At the r2SCAN level, N-doped Σ5 (210)[001] symmetric tilt grain boundary of bcc Mo (one solute per 0.89 nm² of boundary area) (remark: only its sign was checked against measurements) shows a Rice-Wang strengthening energy per solute atom (positive = strengthening, negative = embrittling), solute in its most stable site on either fracture surface of -0.89 eV and a solute-induced change in work of separation, with the solute at its most stable site on either fracture surface of -0.16 J/m². According to harmonic transition-state theory on RPBE//rev-vdW-DF2, the reaction N2H4* + F* → NH2NH* + HF* on the Ru(0001) surface (remark: a lower minimum lies just before the saddle) has a log10 of the forward rate constant in s⁻¹ at 200 °C, per site at unit coverages of 11.8, a log10 of the forward rate constant in s⁻¹ at 300 °C, per site at unit coverages of 12.0 and a log10 of the forward rate constant in s⁻¹ at 400 °C, per site at unit coverages of 12.2. At the r2SCAN level, cubic tantalum (space group #229) (uniaxial tension along [100] superimposed on a constant hydrostatic tensile stress of 2 GPa, other stress components relaxed, stress and strain relative to the hydrostatic state) (remark: not checked against measurements) shows a theoretical tensile strength, taken at the first true-stress peak of 13.3 GPa and an engineering strain at the peak of the tensile stress–strain curve of 16.4 %. According to r²SCAN ΔSCF, an O atom (neighbours Zn at 1.98 Å (which has 4 O), Zn at 2.03 Å (5 O), In at 2.15 Å (6 O), In at 2.23 Å (5 O); 2.99 Å from the defect) at interstitial H (charge -1; as H on metal; nearest metals Zn at 1.8 Å, In at 1.8 Å, Zn at 3.0 Å, Ga at 3.0 Å and In at 3.0 Å) in amorphous 2:1:2 indium-gallium-zinc oxide (remark: not checked against measurements; a learned potential made the glass; usually not the lowest form at this charge; includes a lasting rearrangement of the glass; without the cell's charged background, about 0.2 eV higher per unit of positive charge) has a XPS chemical shift ΔEb of the O 1s level relative to its mean in the defect-free film of -0.30 eV. At the B2GP-PLYP-D3(BJ)//ωB97X-D3(BJ) level, Cl atom loss from gaseous GaCl3(PH3) to form GaCl2(PH3) (remark: not checked against measurements) shows a bond dissociation energy at 0 K of 4.36 eV. According to rev-vdW-DF2, the bond scission of adsorbed Al(CH3)2ClI that gives Al(CH3)ClI* and CH3* on the Al-terminated (110) surface of Al3Ta (remark: this method missed its lab check; the barrier may be too low, as DFT didn't follow the whole path) has an activation energy from the adsorbed reactant of 0.92 eV. At the r²SCAN+rVV10 level, AlCl3/m-ZrO2(-111) (clean surface) (coverage 0.75 per nm², reacted: split into AlCl2 (on O and Zr) and Cl (on Zr), 1 Al-Cl bond opened) (remark: not checked against measurements; counts from the monomer, though the vapour can be largely dimers; other products may be lower) shows an adsorption energy of the reacted state relative to the gas-phase molecule (negative if exothermic) of -3.55 eV. At the rev-vdW-DF2 level, Cu(hfac)(cod) adsorbed on Cu(111) (cod: 1,5-cyclooctadiene, hfac: hexafluoroacetylacetonate) (remark: this method missed its lab check on binding energies; some starts fell apart, so it may be short-lived) shows a Gibbs adsorption energy within the harmonic approximation at 200 °C and 10 Pa of 0.37 eV, a Gibbs adsorption energy within the harmonic approximation at 300 °C and 10 Pa of 0.66 eV and a Gibbs adsorption energy within the harmonic approximation at 400 °C and 10 Pa of 0.94 eV. At the r²SCAN on PBEsol geometries level, Si lattice sites left vacant at random in cubic nickel disilicide (space group #225) (concentration 9% on the silicon sublattice, 5.8 per 100 sites overall) shows a N(EF) of 0.22 states/(eV atom). At the r²SCAN+rVV10 level, TiO2 in the rutile structure with Ge occupying 1 of the Ti sites in 8 formula units ((101) film commensurately strained to IrO2, P-1 symmetry, axes in the ideal rutile setting) (remark: not checked against measurements) shows a lattice parameter a of 4.618 Å, a b of 4.474 Å, a unit cell parameter c of 2.951 Å, a cell volume divided by the number of formula units of 30.48 Å³ and a largest departure of a unit-cell angle from 90° of 0.2 degrees. According to LC-ωPBE-D3(BJ)/SMD//B3LYP-D4 with no outer waters, the aqueous conversion of [Co(C10H12N2O8)(H2O)]²⁻ (capped trigonal prismatic, quartet, ligand bound by 2 amine N and 4 carboxyl O) to [Co(C10H12N2O8)]²⁻ (octahedral, quartet, ligand bound by 2 amine N and 4 carboxyl O) (balanced by liquid water; ligand, in any protonation state: ethylenediaminetetraacetate) (remark: not checked against measurements) has a standard Gibbs energy change at 25 °C of -20.5 kJ/mol. At the ωB97M(2)//PBE0-D3(BJ) level, the gas-phase reaction ZrCl3(OiPr) → ZrCl3(OH) + propene (remark: not checked against measurements) shows a ΔH^‡(298 K), single step of 220.9 kJ/mol.